Simulation summary

Compound, Case, Method, Remark, Result
amorphous HfO2 on amorphous InGaZn4O7, added Al atom (bonded to 4 O at 1.74 to 1.82 Å; 2.3 Å into the amorphous InGaZn4O7 from the interface) at Al on Zn's site with added H (charge +2; 3.6 Å into the amorphous InGaZn4O7 from the interface) in a stack, r²SCAN ΔSCF on HSE06 geometries, atoms' shifts narrowly missed their lab check; one small model of the interface, Al 2p core level to amorphous InGaZn4O7 VBM energy separation (calibrated to one measured peak) 72.75 eV
TaN(001)/a-Al2O3/TaN(001) (+4.8 O/nm²), Al atom (bonded to 1 F at 1.71 Å and 3 O at 1.75 to 1.79 Å; bonded to the added F; 3.5 Å into the amorphous Al2O3 from the electrode's outer plane) at interstitial F (2.0 Å into the amorphous Al2O3 from the electrode's outer plane) in a stack, r²SCAN ΔSCF, "atoms' shifts narrowly missed their lab check; one small model of the interface; the stack has a lower, rebuilt form; the oxide's binding energies are probably too high", "Al 2p BE (vs. EF, calibrated to one measured line) 76.02 eV"
Mo(110)/amorphous Al2O3/Mo(110) with an excess of 6.2 O atoms nm⁻², Al atom (bonded to 4 O at 1.76 to 2.04 Å and 1 N at 1.85 Å; bonded to the added N; 2.6 Å into the amorphous Al2O3 from the electrode's outer plane) at N on O's site (1.0 Å outside the electrode's outer plane) in a stack, LAK ΔSCF on r²SCAN geometries, "atoms' shifts narrowly missed their lab check; one small model of the interface; the stack has a lower, rebuilt form; includes a wider rearrangement of the stack; atoms move off their sites; the oxide's binding energies are probably too high", "Al 2p BE (vs. EF, calibrated to one measured line) 74.25 eV"